Cd₂Hg₂MgTe₅ (Imm2) was studied in HSE06, where its formation energy per atom equals -0.56 eV/atom.
Cs₂F₆PbZn (Fm-3m) was studied in PET-MAD-S 1.6+D3(BJ) (machine-learned potential), where its formation energy per atom equals -2.81 eV/atom.
Pt₃S₂Se₃Te (Cm) was studied in r2SCAN+rVV10, where its formation energy per atom equals -0.44 eV/atom.
C₄NbTaTi₂ (P4mm) was studied in OFR2, where its formation energy per atom equals -0.91 eV/atom.
Within optPBE-vdW, Li2AuCu3 (P4/mmm) is found to have a formation energy per atom of -0.08 eV/atom.
BaCaCu (P4/nmm) was studied in r2SCAN+SOC, where its formation energy per atom equals 0.05 eV/atom.
Within HSE06, PdY₃Zn₂ (P4/mmm) is found to have a formation energy per atom of -0.62 eV/atom.
LiPd₂V (P4/mmm) was studied in PBEsol, where its formation energy per atom equals -0.30 eV/atom.